First-principles data

compound, symmetry, method, mean interband ε″ (800–2500 nm)
Ti5Ir6Cu, Immm, r2SCAN meta-GGA, 23
tetragonal Ir₂HfGa, P4/mmm, r2SCAN meta-GGA, 13
Pd5InS, P4/mmm, r2SCAN meta-GGA, 38
cubic Ag₂PdSn, F-43m, r2SCAN meta-GGA, 17
Sr3Pd2Ag7, R-3m, r2SCAN meta-GGA, 34
tetragonal ZrTi₄In₃, P4/mmm, r2SCAN meta-GGA, 45
monoclinic SrAu₉Al₃, C2/m, r2SCAN meta-GGA, 58
tetragonal SrRh₂Sb₂, I4/mmm, r2SCAN meta-GGA, 21
tetragonal FePd₂Pt₅, I4/mmm, r2SCAN meta-GGA, 79
hexagonal Dy₅Ge₃B, P6₃/mcm, r2SCAN meta-GGA, 24
orthorhombic NbPdPt, Imm2, r2SCAN meta-GGA, 25
orthorhombic Ti₃GeC, Pnma, r2SCAN meta-GGA, 27
ZrSiAs, Pnma, r2SCAN meta-GGA, 16
monoclinic RhPtGe₂, P2₁/m, r2SCAN meta-GGA, 14
ZrTi2Ni9, R-3m, r2SCAN meta-GGA, 38
hexagonal ScPtSn, P-62m, r2SCAN meta-GGA, 16
tetragonal LaRh₅SnP₂, P4/mmm, r2SCAN meta-GGA, 27
CaZr4Ru5, P4/mmm, r2SCAN meta-GGA, 28
orthorhombic IrGaAl, Pnma, r2SCAN meta-GGA, 6.8
tetragonal NbCoAl₅, P4/mmm, r2SCAN meta-GGA, 16
orthorhombic Sc₃Ni₄As₄, Immm, r2SCAN meta-GGA, 23
CaLaNi2P2, P-3m1, r2SCAN meta-GGA, 19
tetragonal ZrPd₅Ga₂, I4/mmm, r2SCAN meta-GGA, 26
trigonal BaGe₂, P-3m1, r2SCAN meta-GGA, 14
monoclinic Ca₃Pd₂As₄, C2/m, r2SCAN meta-GGA, 17
tetragonal Ti₃Mn₂, P4/mmm, r2SCAN meta-GGA, 38
tetragonal TiPd₅Sn, P4/mmm, r2SCAN meta-GGA, 34
orthorhombic CaYNi₂Al₄, Amm2, r2SCAN meta-GGA, 29
Ti₃SnC₂ MAX phase, P6₃/mmc, r2SCAN meta-GGA, 30
Pd6SiBi2, Immm, r2SCAN meta-GGA, 40
tetragonal La₄Cu₃Bi₈, P-4m2, r2SCAN+rVV10, 20
YPd2P2, I4/mmm, r2SCAN meta-GGA, 20